Calculated properties

crystal  system  method  remark  C_Q (e²qQ/h) of ¹⁷O [MHz]  EFG asymmetry parameter η
amorphous mixed oxide of indium, gallium and zinc in the atomic proportions 2:1:3  O atom (bonded to 4 Zn; 2.40 Å from the defect) at interstitial H (charge -1; as H on metal; nearest metals Zn at 1.6 Å, In at 1.9 Å, Zn at 2.4 Å, Zn at 2.5 Å and Ga at 2.9 Å)  r²SCAN  such values missed their lab check; a learned potential made the glass; usually not the lowest form at this charge  -3.16  0.17